DFT results

compound; space group; functional; remark; calculated band gap [eV]
tetragonal La2Mn3ZnSn4; P-4m2, No. 115; PBEsol+DMFT; not the ground state; 0.00